{"compound": "monoclinic SrHBr₂", "space_group": "Pm", "method": "PET-OMAD-S+D3(BJ) (machine-learned potential)", "energy of formation [eV/atom]": -1.8}
{"compound": "triclinic ordered ZnAl₀.₇₅In₀.₂₅NO", "space_group": "P1", "method": "MACE-MPA-0 (machine-learned potential)", "energy of formation [eV/atom]": -1.3}
{"compound": "trigonal CoNi₄Cu₃ intermetallic", "space_group": "P3m1", "method": "SOGGA", "remark": "doubtful: it includes the strain energy of another functional's geometry", "energy of formation [eV/atom]": 0.0}
{"compound": "monoclinic ordered MoSe₀.₅Te₁.₅", "space_group": "C2/m", "method": "rMS-RPBEl", "remark": "doubtful: it includes the strain energy of another functional's geometry", "energy of formation [eV/atom]": -0.3}
{"compound": "cotunnite-type ZrO₂", "space_group": "Pnma", "method": "DFT-PBEsol", "energy of formation [eV/atom]": -3.5, "experiment": "ZrO2 (phase not stated): formation enthalpy -260 kcal/mol"}
{"compound": "TiAsS4", "space_group": "P2/m", "system": "sheet, 1 layer", "method": "rev-vdW-DF2", "energy of formation [eV/atom]": -0.7}
{"compound": "monoclinic Cs₂TlH₃F₆", "space_group": "C2/m", "method": "DFT-HSE06", "remark": "doubtful: it includes the strain energy of another functional's geometry", "energy of formation [eV/atom]": -2.2}
{"compound": "monoclinic FeCoNi₃ intermetallic", "space_group": "Cm", "method": "DFT-HSE06", "energy of formation [eV/atom]": -0.2}
{"compound": "orthorhombic lutetium scandium iron carbide LuScFe₄C₄", "space_group": "F222", "method": "SOGGA11", "energy of formation [eV/atom]": -0.5}
{"compound": "NaAgIn2Te4", "space_group": "I-42m", "method": "DFT (LDA)", "energy of formation [eV/atom]": -0.3}
{"compound": "Sr3Al2SnO9", "space_group": "P-3m1", "method": "vdW-DF", "remark": "doubtful: it includes the strain energy of another functional's geometry", "energy of formation [eV/atom]": -2.8}
{"compound": "triclinic ordered Cs₀.₅K₁.₅H₂SSe", "space_group": "P1", "method": "MS-B86bl", "energy of formation [eV/atom]": -0.7}
{"compound": "CsNa2TaSe2S2", "space_group": "Fmm2", "method": "DFT-HSE06", "energy of formation [eV/atom]": -1.2}
{"compound": "orthorhombic barium tin sulfide BaSnS₃", "space_group": "Pnma", "method": "DFT (LDA)", "remark": "doubtful: it includes the strain energy of another functional's geometry", "energy of formation [eV/atom]": -1.4}
{"compound": "tetragonal Y₅PdAl₄ intermetallic", "space_group": "P4/mmm", "method": "r2SCAN+SOC", "remark": "doubtful: it includes the strain energy of another functional's geometry", "energy of formation [eV/atom]": -0.6}
{"compound": "In3As2P", "space_group": "Cmc21", "method": "DFT-r2SCAN", "energy of formation [eV/atom]": -0.4}
{"compound": "In5P4Sb", "space_group": "I-4m2", "method": "DFT-r2SCAN", "energy of formation [eV/atom]": -0.3}
{"compound": "tetragonal Ti₂Mo intermetallic", "space_group": "I4/mmm", "method": "DFT-PBEsol", "energy of formation [eV/atom]": -0.1}
{"compound": "hexagonal HfCuGa intermetallic", "space_group": "P6̄2m", "method": "DFT-HSE06", "energy of formation [eV/atom]": -0.4}
{"compound": "Ra4Mg4SbP3H4", "space_group": "P3m1", "method": "r2SCAN+rVV10", "remark": "doubtful: it includes the strain energy of another functional's geometry", "energy of formation [eV/atom]": -0.9}
{"compound": "Ca2LaYGa4Si2Ge2", "space_group": "C2/m", "method": "r2SCAN+SOC", "remark": "doubtful: it includes the strain energy of another functional's geometry", "energy of formation [eV/atom]": -0.6}
{"compound": "tetragonal silver aluminum indium selenide AgAl₂In₃Se₈", "space_group": "P4̄", "method": "DFT-r2SCAN", "energy of formation [eV/atom]": -0.8}
{"compound": "tetragonal gallium selenide Ga₂Se₃", "space_group": "I4₁md", "method": "PBEsol+D3(BJ)", "remark": "doubtful: it includes the strain energy of another functional's geometry", "energy of formation [eV/atom]": -0.5, "experiment": "Ga2Se3 (phase not stated): formation enthalpy -406 kJ/mol (298 K, emf cell)"}
{"compound": "AsSe2", "space_group": "C2/m", "system": "sheet, 1 layer", "method": "r2SCAN+D3(BJ)", "energy of formation [eV/atom]": 0.0}
{"compound": "orthorhombic hafnium zirconium nickel silicide Hf₂ZrNi₄Si₄", "space_group": "Immm", "method": "vdW-DF-cx", "remark": "doubtful: it includes the strain energy of another functional's geometry", "energy of formation [eV/atom]": -0.9}
{"compound": "tetragonal SrIrPdGa₂ intermetallic", "space_group": "P4/nmm", "method": "DFT-r2SCAN", "energy of formation [eV/atom]": -0.7}
{"compound": "orthorhombic Lu₂S₂Te", "space_group": "Immm", "method": "DFT-HSE06", "energy of formation [eV/atom]": -2.0}
{"compound": "orthorhombic NbMoSe₃Te", "space_group": "Pmn2₁", "system": "2D form, 1-layer slab", "method": "DFT (LDA)", "remark": "doubtful: it includes the strain energy of another functional's geometry", "energy of formation [eV/atom]": -0.6}
{"compound": "tetragonal Sc₅PdNi₄ intermetallic", "space_group": "P4/mmm", "method": "SevenNet-0 (machine-learned potential)", "energy of formation [eV/atom]": -0.6}
{"compound": "monoclinic La₂NiAgZn intermetallic", "space_group": "P2₁/m", "method": "DFT-PBEsol", "energy of formation [eV/atom]": -0.3}
{"compound": "monoclinic ordered CsRb₂Au₃Sb₀.₅As₁.₅", "space_group": "Pm", "method": "DFT-r2SCAN", "remark": "doubtful: it includes the strain energy of another functional's geometry", "energy of formation [eV/atom]": -0.6}
{"compound": "tetragonal NbSn₂ intermetallic", "space_group": "I4/mcm", "method": "PET-OMat-S (machine-learned potential)", "energy of formation [eV/atom]": -0.1}